Simulation summary

CsCdTlP₂ [C2/m, no. 12]; GGA-PBEsol; formation enthalpy: -0.13 eV atom⁻¹
ordered Hf₀.₂₅Zr₀.₇₅Sb₀.₅As₀.₅ [P3m1, no. 156]; SevenNet-0 (machine-learned potential); min. optical phonon freq. at Γ (imag. as negative): 51.79 cm-1